1. indium chromium fluoride (InCrF5) [Immm]: r2SCAN+U enthalpy of formation -2.68 eV atom⁻¹
2. ZrTa5Mo6 [Immm]: DFT-r2SCAN ω_p 6.97 eV, rms electron group velocity at E_F 6.10 ×10⁵ m/s, bulk resistivity × electron mean free path 7.01 ×10⁻¹⁶ Ω m², lowest free-carrier plasma energy 6.31 eV, ω_p,max 7.74 eV, ρ_0λ along the best axis 5.90 ×10⁻¹⁶ Ω m²
3. AsTe2 [C2/m]: r2SCAN+rVV10 ω_p 4.04 eV, rms electron group velocity at E_F 7.00 ×10⁵ m/s, bulk resistivity × electron mean free path 23.9 ×10⁻¹⁶ Ω m², lowest free-carrier plasma energy 2.88 eV, ω_p,max 5.15 eV, ρ_0λ along the best axis 18.1 ×10⁻¹⁶ Ω m²
4. strontium lanthanum cobalt phosphide (SrLa3Co8P8) [P4/mmm]: DFT-r2SCAN avg. Bader charge (Sr) 1.42 e, avg. Bader charge (La) 1.55 e, avg. Bader charge (Co) 0.10 e, avg. Bader charge (P) -0.85 e
5. Mg-Ir compound Mg13Ir [C2/m]: DFT-r2SCAN bare intraband plasma frequency ħω_p 4.44 eV, smallest principal Drude plasma energy ħω_p 4.31 eV, lowest plasmon energy 11.40 eV, negative of the ratio of the real to the imaginary part of the permittivity at 633 nm 1.0, solar absorptivity of the opaque material 23 %, fraction of daylight transmitted by a 10-nm-thick film 19 %
6. C12H18Mn3N4O18 [P-1]: r2SCAN+U+rVV10 d_NN(H–O) 0.97 angstrom, d_NN(H–C) 1.08 angstrom, d_NN(C–O) 1.24 angstrom, d_NN(N–C) 1.33 angstrom, d_NN(Mn–O) 2.12 angstrom
7. barium palladium tin sulfide (BaPd2SnS4) [C2]: DFT-HSE06 theoretical E_g^dir 1.62 eV, theoretical band gap with SOC 1.14 eV, theoretical spin-orbit-corrected direct band-gap energy 1.56 eV
8. C16H14FeN5O3S [P-1]: r2SCAN+rVV10 N 2p orbital occupancy per atom 3.4, N 2p-band center vs. VBM (occupied states) -6.03 eV, H 1s orbital occupancy per atom 0.7, H 1s-band center vs. VBM (occupied states) -6.59 eV, S 3p orbital occupancy per atom 4.4, S 3p-band center vs. VBM (occupied states) -2.05 eV